Simulation summary

* Al diffusion along the (10-11)[1-210] symmetric tilt grain boundary in hcp Ru: RPBE (remark: the same calculation in r2SCAN missed its lab check) segregation energy from its most stable site in bulk Ru (negative if bound) -0.46 eV